Relaxed structures from a DFT study of Se on Si's site at the 30° Shockley partial in Si (Fd-3m)

They can include metastable forms and reference structures, such as a clean host or a free molecule. Learned potentials proposed many of the starting structures, and made any amorphous part.

The defect in the perfect supercell (SeSi575, charge +1, net moment 1 μB), relaxed in r2SCAN:
576
Lattice="20.0042 -18.8602 0 20.0042 18.8602 0 0 0 15.3993" pbc="T T T"
Si 20.005 -16.501 0
Si 22.228 -15.717 0
Si 15.559 -13.357 0
Si 22.226 -13.359 0
Si 17.782 -12.573 0
Si 24.449 -12.575 0
Si 11.114 -10.215 0
Si 17.781 -10.215 0
Si 24.447 -10.217 0
Si 13.337 -9.43 0
Si 20.004 -9.43 0
Si 26.671 -9.433 0.003
Si 13.336 -7.073 0
Si 20.002 -7.073 0
Si 26.659 -7.076 0.001
Si 8.892 -6.287 0
Si 15.559 -6.287 0
Si 22.224 -6.286 0
Si 28.878 -6.273 0.029
Si 8.891 -3.93 0
Si 15.558 -3.93 0
Si 22.224 -3.929 0
Si 28.882 -3.92 0.002
Si 35.573 -3.92 0.01
Si 4.448 -3.143 0
Si 11.114 -3.145 0
Si 17.781 -3.144 0
Si 24.445 -3.141 0.001
Si 31.1 -3.133 0.029
Si 4.447 -0.786 0
Si 11.114 -0.787 0
Si 17.781 -0.787 0
Si 24.447 -0.784 0
Si 31.117 -0.772 0.001
Si 37.79 -0.781 0.001
Si 0.004 0.002 0
Si 6.669 -0.001 0
Si 13.336 -0.002 0
Si 20.003 0 0
Si 26.669 0.003 0.001
Si 33.343 0.003 0.003
Si 6.667 2.356 0
Si 13.337 2.355 0
Si 20.005 2.357 0
Si 26.671 2.36 0
Si 33.341 2.361 0
Si 8.891 3.139 0
Si 15.559 3.139 0
Si 22.227 3.144 0
Si 28.894 3.145 0
Si 35.565 3.145 0
Si 8.888 5.496 0.001
Si 15.562 5.496 0.002
Si 22.228 5.501 0
Si 28.895 5.503 0
Si 11.113 6.275 0.001
Si 17.784 6.283 0
Si 24.45 6.287 0
Si 31.118 6.288 0
Si 11.108 8.632 0.01
Si 17.788 8.64 0.002
Si 24.451 8.644 0
Si 20.009 9.429 0
Si 26.674 9.43 0
Si 20.01 11.786 0.001
Si 26.674 11.787 0
Si 22.232 12.574 0
Si 22.23 14.931 0
Si 17.793 15.722 0.001
Si 13.422 11.727 0.145
Si 18.895 -15.715 1.925
Si 18.893 -13.358 1.925
Si 25.559 -13.361 1.925
Si 14.448 -12.572 1.925
Si 21.116 -12.573 1.925
Si 14.448 -10.215 1.925
Si 21.114 -10.216 1.925
Si 27.779 -10.221 1.928
Si 10.003 -9.43 1.925
Si 16.67 -9.43 1.925
Si 23.337 -9.43 1.926
Si 10.003 -7.073 1.925
Si 16.669 -7.072 1.925
Si 23.332 -7.073 1.926
Si 29.999 -7.08 1.936
Si 12.225 -6.287 1.925
Si 18.892 -6.286 1.925
Si 25.553 -6.285 1.93
Si 5.558 -3.93 1.925
Si 12.225 -3.93 1.925
Si 18.892 -3.929 1.925
Si 25.555 -3.928 1.926
Si 32.235 -3.92 1.936
Si 7.781 -3.144 1.925
Si 14.447 -3.144 1.925
Si 21.114 -3.143 1.925
Si 27.776 -3.138 1.932
Si 34.457 -3.136 1.931
Si 1.114 -0.785 1.925
Si 7.78 -0.787 1.925
Si 14.448 -0.787 1.925
Si 21.114 -0.786 1.925
Si 27.781 -0.781 1.926
Si 34.455 -0.779 1.928
Si 3.337 0 1.925
Si 10.003 -0.002 1.925
Si 16.67 -0.001 1.925
Si 23.336 0.001 1.926
Si 30.002 0.006 1.93
Si 36.678 0.003 1.926
Si 3.334 2.357 1.925
Si 10.002 2.355 1.925
Si 16.671 2.356 1.925
Si 23.338 2.358 1.925
Si 30.006 2.363 1.926
Si 36.676 2.361 1.925
Si 5.557 3.142 1.925
Si 12.225 3.139 1.925
Si 18.893 3.142 1.925
Si 25.56 3.145 1.925
Si 32.229 3.146 1.926
Si 12.225 5.496 1.927
Si 18.895 5.499 1.926
Si 25.562 5.502 1.925
Si 32.23 5.503 1.925
Si 7.778 6.282 1.926
Si 14.449 6.278 1.926
Si 21.117 6.286 1.925
Si 27.784 6.288 1.925
Si 14.454 8.638 1.934
Si 21.119 8.643 1.926
Si 27.785 8.645 1.925
Si 9.997 9.423 1.931
Si 16.674 9.428 1.924
Si 23.341 9.43 1.925
Si 16.679 11.784 1.934
Si 23.341 11.787 1.925
Si 18.903 12.576 1.926
Si 25.563 12.573 1.925
Si 18.898 14.932 1.927
Si 21.12 15.718 1.925
Si 32.211 -6.273 1.95
Si 20.005 -16.501 3.85
Si 22.228 -15.717 3.85
Si 15.559 -13.357 3.85
Si 22.226 -13.36 3.85
Si 17.782 -12.572 3.85
Si 11.114 -10.215 3.85
Si 17.781 -10.215 3.85
Si 13.337 -9.43 3.85
Si 20.004 -9.43 3.85
Si 13.336 -7.072 3.85
Si 8.892 -6.287 3.85
Si 15.559 -6.287 3.85
Si 8.892 -3.93 3.85
Si 15.559 -3.93 3.85
Si 22.224 -3.929 3.85
Si 4.448 -3.143 3.85
Si 11.114 -3.145 3.85
Si 17.781 -3.144 3.85
Si 4.447 -0.786 3.85
Si 11.114 -0.787 3.85
Si 17.781 -0.787 3.85
Si 0.003 0.002 3.85
Si 6.669 -0.001 3.85
Si 13.336 -0.002 3.85
Si 20.003 0 3.85
Si 6.668 2.356 3.85
Si 20.005 2.357 3.85
Si 26.672 2.36 3.85
Si 22.227 3.144 3.85
Si 22.228 5.501 3.85
Si 28.895 5.503 3.85
Si 17.783 6.285 3.85
Si 24.45 6.287 3.85
Si 31.118 6.288 3.85
Si 24.451 8.644 3.85
Si 20.007 9.43 3.85
Si 26.674 9.43 3.85
Si 26.674 11.787 3.85
Si 24.449 -12.575 3.85
Si 24.447 -10.217 3.85
Si 26.669 -9.431 3.852
Si 20.002 -7.073 3.85
Si 26.667 -7.074 3.851
Si 22.223 -6.286 3.851
Si 28.888 -6.284 3.856
Si 28.893 -3.927 3.851
Si 35.568 -3.926 3.853
Si 24.446 -3.141 3.851
Si 31.113 -3.137 3.856
Si 24.448 -0.784 3.85
Si 31.118 -0.78 3.851
Si 37.789 -0.783 3.85
Si 26.669 0.003 3.851
Si 33.341 0.004 3.851
Si 13.337 2.355 3.85
Si 33.341 2.361 3.85
Si 8.891 3.14 3.85
Si 15.559 3.14 3.85
Si 28.894 3.146 3.851
Si 35.564 3.146 3.85
Si 8.889 5.497 3.851
Si 15.562 5.497 3.852
Si 11.112 6.282 3.851
Si 11.113 8.639 3.853
Si 17.785 8.643 3.851
Si 13.333 9.427 3.851
Si 13.343 11.783 3.857
Si 20.009 11.787 3.852
Si 15.561 12.578 3.851
Si 22.231 12.574 3.85
Si 22.23 14.931 3.85
Si 17.786 15.72 3.85
Si 18.894 -15.715 5.775
Si 18.893 -13.358 5.775
Si 25.56 -13.361 5.775
Si 14.448 -12.572 5.775
Si 21.115 -12.573 5.775
Si 14.448 -10.215 5.775
Si 21.114 -10.216 5.775
Si 27.781 -10.219 5.775
Si 10.003 -9.43 5.775
Si 16.67 -9.43 5.775
Si 23.336 -9.43 5.775
Si 10.003 -7.073 5.775
Si 16.669 -7.072 5.775
Si 23.335 -7.073 5.775
Si 30.005 -7.075 5.775
Si 12.225 -6.287 5.775
Si 18.891 -6.286 5.775
Si 25.556 -6.285 5.775
Si 32.224 -6.283 5.774
Si 5.559 -3.93 5.775
Si 12.225 -3.93 5.775
Si 18.892 -3.929 5.775
Si 25.558 -3.928 5.775
Si 32.232 -3.927 5.775
Si 7.781 -3.144 5.775
Si 14.447 -3.144 5.775
Si 21.113 -3.143 5.775
Si 27.779 -3.14 5.775
Si 34.453 -3.138 5.775
Si 1.114 -0.785 5.774
Si 7.78 -0.787 5.775
Si 14.448 -0.787 5.775
Si 21.114 -0.786 5.775
Si 27.782 -0.783 5.775
Si 34.454 -0.782 5.774
Si 3.336 0 5.775
Si 10.003 -0.002 5.775
Si 16.67 -0.002 5.775
Si 23.336 0.001 5.775
Si 30.004 0.004 5.775
Si 36.677 0.003 5.775
Si 3.334 2.357 5.775
Si 10.002 2.355 5.775
Si 16.671 2.355 5.775
Si 23.338 2.359 5.775
Si 30.006 2.361 5.775
Si 36.676 2.36 5.775
Si 5.557 3.142 5.775
Si 12.225 3.14 5.775
Si 18.893 3.143 5.775
Si 25.56 3.145 5.775
Si 32.229 3.146 5.775
Si 12.225 5.497 5.775
Si 18.895 5.5 5.775
Si 25.562 5.502 5.775
Si 32.23 5.503 5.775
Si 7.778 6.284 5.775
Si 14.447 6.284 5.775
Si 21.117 6.286 5.775
Si 27.784 6.288 5.775
Si 14.45 8.641 5.774
Si 21.118 8.643 5.774
Si 27.785 8.645 5.775
Si 9.998 9.428 5.775
Si 16.671 9.43 5.775
Si 23.34 9.43 5.774
Si 16.674 11.787 5.774
Si 23.342 11.787 5.774
Si 18.896 12.575 5.774
Si 25.564 12.573 5.774
Si 18.897 14.932 5.775
Si 21.119 15.718 5.775
Si 20.005 -16.501 7.699
Si 22.228 -15.717 7.7
Si 15.559 -13.357 7.699
Si 22.226 -13.36 7.699
Si 17.782 -12.572 7.7
Si 24.449 -12.575 7.699
Si 11.114 -10.215 7.7
Si 17.781 -10.215 7.7
Si 24.447 -10.217 7.699
Si 13.337 -9.43 7.7
Si 20.004 -9.43 7.7
Si 26.669 -9.431 7.698
Si 13.336 -7.072 7.7
Si 20.002 -7.073 7.699
Si 26.667 -7.074 7.698
Si 8.892 -6.287 7.7
Si 15.559 -6.287 7.7
Si 22.223 -6.286 7.699
Si 28.888 -6.284 7.693
Si 8.892 -3.93 7.7
Si 15.559 -3.93 7.7
Si 22.224 -3.929 7.699
Si 28.893 -3.927 7.698
Si 35.568 -3.926 7.696
Si 4.448 -3.143 7.699
Si 11.114 -3.145 7.7
Si 17.781 -3.144 7.7
Si 24.446 -3.141 7.698
Si 31.113 -3.137 7.693
Si 4.447 -0.786 7.699
Si 11.114 -0.787 7.699
Si 17.781 -0.787 7.7
Si 24.448 -0.784 7.699
Si 31.118 -0.78 7.698
Si 37.789 -0.783 7.699
Si 0.003 0.002 7.699
Si 6.669 -0.001 7.699
Si 13.336 -0.002 7.7
Si 20.003 0 7.7
Si 26.669 0.003 7.698
Si 33.341 0.004 7.698
Si 6.668 2.356 7.699
Si 13.337 2.355 7.699
Si 20.005 2.357 7.699
Si 26.672 2.36 7.699
Si 33.341 2.361 7.699
Si 8.891 3.14 7.699
Si 15.559 3.14 7.699
Si 22.227 3.144 7.7
Si 28.894 3.146 7.699
Si 35.564 3.146 7.699
Si 8.889 5.497 7.699
Si 15.562 5.497 7.697
Si 22.228 5.501 7.699
Si 28.895 5.503 7.699
Si 11.112 6.282 7.699
Si 17.783 6.285 7.7
Si 24.45 6.287 7.7
Si 31.118 6.288 7.699
Si 11.113 8.639 7.696
Si 17.785 8.643 7.698
Si 24.451 8.644 7.699
Si 13.333 9.427 7.698
Si 20.007 9.43 7.699
Si 26.674 9.43 7.7
Si 13.343 11.783 7.692
Si 20.009 11.787 7.697
Si 26.674 11.788 7.7
Si 15.561 12.578 7.698
Si 22.231 12.574 7.699
Si 22.23 14.931 7.699
Si 17.786 15.72 7.699
Si 18.895 -15.715 9.624
Si 18.893 -13.358 9.624
Si 25.559 -13.361 9.624
Si 14.448 -12.572 9.624
Si 21.116 -12.573 9.624
Si 14.448 -10.215 9.624
Si 21.114 -10.216 9.624
Si 27.779 -10.221 9.622
Si 10.003 -9.43 9.624
Si 16.67 -9.43 9.624
Si 23.337 -9.43 9.624
Si 10.003 -7.073 9.624
Si 16.67 -7.072 9.625
Si 23.332 -7.073 9.624
Si 29.999 -7.081 9.614
Si 12.225 -6.287 9.624
Si 18.892 -6.286 9.624
Si 25.553 -6.284 9.619
Si 32.211 -6.273 9.599
Si 5.558 -3.93 9.624
Si 12.225 -3.93 9.624
Si 18.892 -3.929 9.624
Si 25.555 -3.928 9.623
Si 32.235 -3.919 9.614
Si 7.781 -3.144 9.624
Si 14.447 -3.144 9.624
Si 21.114 -3.143 9.624
Si 27.776 -3.138 9.618
Si 34.457 -3.136 9.618
Si 1.114 -0.785 9.624
Si 7.78 -0.787 9.624
Si 14.448 -0.787 9.624
Si 21.114 -0.785 9.624
Si 27.781 -0.781 9.623
Si 34.455 -0.779 9.621
Si 3.337 0 9.624
Si 10.003 -0.002 9.624
Si 16.67 -0.001 9.624
Si 23.336 0.001 9.624
Si 30.002 0.006 9.62
Si 36.678 0.003 9.623
Si 3.334 2.357 9.624
Si 10.002 2.355 9.624
Si 16.671 2.356 9.624
Si 23.338 2.358 9.624
Si 30.006 2.363 9.624
Si 36.676 2.361 9.624
Si 5.557 3.142 9.624
Si 12.225 3.139 9.624
Si 18.893 3.142 9.624
Si 25.56 3.145 9.624
Si 32.229 3.146 9.624
Si 12.225 5.496 9.622
Si 18.895 5.499 9.624
Si 25.562 5.502 9.624
Si 32.23 5.503 9.624
Si 7.778 6.282 9.623
Si 14.449 6.278 9.623
Si 21.117 6.286 9.624
Si 27.784 6.288 9.624
Si 14.454 8.638 9.615
Si 21.119 8.643 9.623
Si 27.785 8.645 9.624
Si 9.997 9.423 9.618
Si 16.674 9.428 9.626
Si 23.341 9.43 9.624
Si 16.68 11.784 9.615
Si 23.341 11.787 9.624
Si 18.903 12.576 9.623
Si 25.563 12.573 9.624
Si 18.898 14.933 9.622
Si 21.12 15.718 9.624
Si 13.422 11.728 11.404
Si 20.005 -16.501 11.549
Si 22.228 -15.717 11.549
Si 15.559 -13.357 11.549
Si 22.226 -13.359 11.549
Si 17.782 -12.573 11.549
Si 24.449 -12.575 11.549
Si 11.114 -10.215 11.549
Si 17.781 -10.215 11.549
Si 24.447 -10.217 11.549
Si 13.337 -9.43 11.549
Si 20.004 -9.43 11.549
Si 26.671 -9.433 11.546
Si 13.336 -7.072 11.549
Si 20.002 -7.073 11.55
Si 26.659 -7.076 11.548
Si 8.892 -6.287 11.549
Si 15.559 -6.287 11.549
Si 22.224 -6.286 11.549
Si 28.879 -6.273 11.52
Si 8.891 -3.93 11.549
Si 15.558 -3.93 11.549
Si 22.224 -3.929 11.549
Si 28.882 -3.92 11.547
Si 35.573 -3.92 11.539
Si 4.448 -3.143 11.549
Si 11.114 -3.145 11.549
Si 17.781 -3.144 11.549
Si 24.445 -3.141 11.548
Si 31.1 -3.133 11.52
Si 4.447 -0.786 11.549
Si 11.114 -0.787 11.549
Si 17.781 -0.786 11.549
Si 24.447 -0.784 11.549
Si 31.117 -0.772 11.548
Si 37.79 -0.781 11.548
Si 0.004 0.002 11.549
Si 6.669 -0.001 11.549
Si 13.336 -0.002 11.549
Si 20.003 0 11.549
Si 26.669 0.003 11.548
Si 33.343 0.003 11.546
Si 6.667 2.356 11.549
Si 13.337 2.355 11.549
Si 20.005 2.357 11.549
Si 26.671 2.36 11.549
Si 33.341 2.361 11.549
Si 8.891 3.139 11.549
Si 15.559 3.139 11.549
Si 22.227 3.144 11.549
Si 28.894 3.145 11.549
Si 35.565 3.145 11.549
Si 8.888 5.496 11.548
Si 15.562 5.496 11.548
Si 22.228 5.501 11.549
Si 28.895 5.503 11.549
Si 11.113 6.275 11.548
Si 17.784 6.283 11.549
Si 24.45 6.287 11.549
Si 31.118 6.288 11.549
Si 11.108 8.632 11.54
Si 17.788 8.64 11.547
Si 24.451 8.644 11.549
Si 20.009 9.429 11.549
Si 26.674 9.43 11.549
Si 20.01 11.786 11.548
Si 26.674 11.787 11.549
Si 22.232 12.574 11.549
Si 22.23 14.931 11.549
Si 17.793 15.722 11.548
Si 13.335 9.394 11.552
Si 15.593 12.587 11.551
Si 18.895 -15.715 13.474
Si 18.893 -13.357 13.474
Si 25.557 -13.362 13.474
Si 14.448 -12.573 13.474
Si 21.116 -12.573 13.474
Si 14.448 -10.215 13.474
Si 21.115 -10.216 13.474
Si 27.772 -10.222 13.474
Si 10.003 -9.43 13.474
Si 16.67 -9.43 13.474
Si 23.338 -9.43 13.474
Si 10.003 -7.073 13.474
Si 16.669 -7.073 13.474
Si 23.335 -7.073 13.474
Si 29.836 -7.132 13.474
Si 12.225 -6.287 13.474
Si 18.892 -6.286 13.474
Si 25.557 -6.283 13.474
Se 32.229 -6.286 13.474
Si 5.558 -3.93 13.474
Si 12.225 -3.93 13.474
Si 18.891 -3.929 13.474
Si 25.554 -3.927 13.474
Si 32.23 -3.75 13.474
Si 7.781 -3.144 13.474
Si 14.447 -3.144 13.474
Si 21.113 -3.143 13.474
Si 27.774 -3.136 13.474
Si 34.486 -3.133 13.474
Si 1.114 -0.785 13.474
Si 7.78 -0.787 13.474
Si 14.448 -0.787 13.474
Si 21.114 -0.785 13.474
Si 27.779 -0.78 13.474
Si 34.454 -0.772 13.474
Si 3.336 0 13.474
Si 10.003 -0.002 13.474
Si 16.67 -0.002 13.474
Si 23.336 0.001 13.474
Si 30.002 0.003 13.474
Si 36.682 0.005 13.474
Si 3.334 2.357 13.474
Si 10.002 2.355 13.474
Si 16.671 2.355 13.474
Si 23.338 2.359 13.474
Si 30.006 2.361 13.474
Si 36.676 2.363 13.474
Si 5.557 3.141 13.474
Si 12.225 3.138 13.474
Si 18.893 3.142 13.474
Si 25.56 3.145 13.474
Si 32.229 3.145 13.474
Si 12.225 5.496 13.474
Si 18.896 5.499 13.474
Si 25.561 5.502 13.474
Si 32.23 5.502 13.474
Si 7.777 6.278 13.474
Si 14.449 6.275 13.474
Si 21.117 6.286 13.474
Si 27.784 6.288 13.474
Si 14.46 8.633 13.474
Si 21.119 8.643 13.474
Si 27.785 8.645 13.474
Si 10.004 9.395 13.474
Si 16.68 9.424 13.474
Si 23.341 9.43 13.474
Si 16.686 11.78 13.474
Si 23.341 11.787 13.474
Si 18.905 12.576 13.474
Si 25.563 12.573 13.474
Si 18.898 14.932 13.474
Si 21.121 15.718 13.474
Si 13.335 9.394 15.397
Si 15.593 12.587 15.397
